DFT results

Cd substituting for Mg in MgPt5As (P4/mmm) (1 in 4) was studied in AM05, where its DOS near E_F (about ±0.4 eV) equals 0.460 states/eV per atom.

Within HSE06, a neutral In vacancy in Sc3CoIn2 (P4/mmm) (24-atom cell) is found to have a DOS near E_F (about ±0.4 eV) of 0.349 states/eV per atom, a near-E_F spin polarization of -1.36 %, a net spin magnetization integrated over the cell of 2.313 μ_B and a largest local spin magnetic moment μ_spin of 1.802 μ_B.

Within PBEsol, the V(Hf)× defect (site 2 of 2) in Hf4ZnInC2 (#187) (cell size N_atoms = 32) is found to have a DOS near E_F (about ±0.4 eV) of 0.469 states/eV per atom.

Within OFR2, NbRu3Ni2Al4 (#38) is found to have a DOS near E_F (about ±0.4 eV) of 0.475 states/eV per atom.

Within PBEsol, Sr2Si2S3O3 (Fmmm) is found to have a DOS near E_F (about ±0.4 eV) of 0.190 states/eV per atom.

Within HISS, ZrNbFe2P2 (#31) is found to have a DOS near E_F (about ±0.4 eV) of 0.353 states/eV per atom and an excess enthalpy over a mechanical mixture of Pnma ZrFeP and Pnma NbFeP of 9.005 meV per atom.

Within HSE06, the Ca(La) defect in La2Ru2CGe2 (#12) (1/8 substitution) is found to have a DOS near E_F (about ±0.4 eV) of 0.354 states/eV per atom.

Within vdW-DF-cx, the Cu(Ru)× defect in RuCu3Al4 (#123) (cell size N_atoms = 32) is found to have a DOS near E_F (about ±0.4 eV) of 0.291 states/eV per atom.

The Cd(Zn) defect in LaHg2Zn (#225) (1/8 substitution) was studied in PBEsol, where its DOS near E_F (about ±0.4 eV) equals 0.411 states/eV per atom.

LaIr2Zn2B (#123) was studied in r2SCAN-L, where its DOS near E_F (about ±0.4 eV) equals 0.301 states/eV per atom.

Within optB86b-vdW, Ca3Ni7Ge2 (#166) is found to have a DOS near E_F (about ±0.4 eV) of 0.603 states/eV per atom.

Within r²SCAN, the Hf(Sr) defect in Sr2Pt3NiAl4 (#21) (1/6 substitution) is found to have a DOS near E_F (about ±0.4 eV) of 0.539 states/eV per atom.